First-principles data

Q: What does r2SCAN meta-GGA give for AmF2 (Pnma)?
A: The net spin moment is 0.00 μ_B/atom.

Task: estimate the HSE06 hybrid DFT result for CdInAlGeP4 (I-4).
Answer: volume per atom 22.6 Å³ per atom

Task: estimate the r2SCAN meta-GGA result for Ti10Sn2C9 (P-3m1).
Answer: crystallographic density Dx 5.54 g/cm³, decomposition energy ΔEd (compound minus competing phases) 46 meV per atom, atomisation energy per atom 6.67 eV per atom and DOS(EF) 0.30 per eV per atom

Task: estimate the r2SCAN meta-GGA result for the (011) surface of Bi12IrTa2ReO28 (P1).
Answer: surface energy σ 0.54 J/m²

Q: What does r2SCAN meta-GGA give for YZrMnAl3 (P63mc)?
A: The net spin moment is 0.00 μ_B/atom.

Task: estimate the r2SCAN meta-GGA result for Sc7GaN7 (Cmcm).
Answer: elongation of the equilibrium morphology 1, equilibrium morphology flatness 5.85, area fraction of the dominant facet family in the Wulff shape 74 %, ⟨γ⟩_Wulff 0.46 J/m², formation energy of a 5 nm nanoparticle -1.904 eV per atom and Wadell sphericity of the Wulff polyhedron 0.56

Q: What does r2SCAN meta-GGA give for Ni2Ir5Au2 (P-3m1)?
A: The volume per atom is 14.2 Å³ per atom.

Task: estimate the r2SCAN meta-GGA result for Zr3O3N2 (Cmcm).
Answer: B0 184 GPa